According to transition-state theory on r2SCAN+rVV10, the reaction Si-O + NH3 → Si-NH2 + H-O of one molecule with one Si-O bond in non-crystalline ZrSiO4 (one 1.68 Å bond screened for low product energy, nearest neighbours 4 O for the attacked Si and 1 Si plus 2 Zr for the leaving O, whose remaining bonds lie 101° and 129° from this one) (remark: not checked against measurements; a learned potential made the glass; other bonds change too; the search is unsure in glasses with a metal; no tunnelling or back reaction) has a log₁₀ of the pseudo-first-order rate constant per bond in s⁻¹, in equilibrium with gas at 1 bar and 400 °C of -6.4 and a log₁₀ of the pseudo-first-order rate constant per bond in s⁻¹, in equilibrium with gas at 1 bar and 900 °C of -1.2. According to transition-state theory on r2SCAN+rVV10, the reaction Hf-O + CH3OH → Hf-OCH3 + H-O of one molecule with one Hf-O bond in non-crystalline HfSiO4 (a single typical 2.02 Å bond between the attacked Hf (bound to 6 O) and the leaving O (bound to 3 Hf, angles to the bond 113° and 147°)) (remark: not checked against measurements; a learned potential made the glass; other bonds change too; the search is unsure in glasses with a metal; the attacked bond doesn't fully break; no tunnelling or back reaction) has a log₁₀ of the pseudo-first-order rate constant per bond in s⁻¹, in equilibrium with gas at 1 bar and 400 °C of -3.9 and a log₁₀ of the pseudo-first-order rate constant per bond in s⁻¹, in equilibrium with gas at 1 bar and 900 °C of -0.9. According to transition-state theory on r2SCAN+rVV10, the reaction Hf-O + NH3 → Hf-NH2 + H-O of one molecule with one Hf-O bond in amorphous HfAl2O5 (at one 2.12 Å bond picked as typical, with the attacked Hf bonded to 6 O, and the leaving O to 2 Al and 1 Hf at angles of 117° and 132° to the bond) (remark: not checked against measurements; a learned potential made the glass; other bonds change too; may be several orders of magnitude too high; the search is unsure in glasses with a metal; the attacked bond doesn't fully break; no tunnelling or back reaction) has a log₁₀ of the pseudo-first-order rate constant per bond in s⁻¹, in equilibrium with gas at 1 bar and 25 °C of -38.0. According to transition-state theory on r2SCAN+rVV10, the reaction Ti-O + CH3OH → Ti-OCH3 + H-O of one molecule with one Ti-O bond in non-crystalline TiO2 (attack on the Ti of an TiO6 unit at one 1.84 Å bond chosen for a low saddle point, leaving O shared by 2 Ti with a bridging angle of 101°) (remark: not checked against measurements; a learned potential made the glass; other bonds change too; may be several orders of magnitude too high; the search is unsure in glasses with a metal; includes a lasting rearrangement of the glass; no tunnelling or back reaction) has a log₁₀ of the pseudo-first-order rate constant per bond in s⁻¹, in equilibrium with gas at 1 bar and 25 °C of -1.7.